Computed values

Compound; System; Method; Remark; Fermi contact hyperfine constant of ⁷⁵As [MHz]; ⁷⁵As anisotropic HFCC (A∥ − A_iso)/2 [MHz]
GaAs; gallium-on-arsenic antisite complexed with nitrogen incorporated on the arsenic sublattice (GaAs–NAs), charge +1, spin 1/2, about C1 symmetry, nucleus: As with 4 Ga at 2.44 to 2.54 Å, 3.83 Å from the atom with the most spin; DD-PBE0 on HSE06 geometries; the isotropic part lacks core polarization; 39.9; 20.3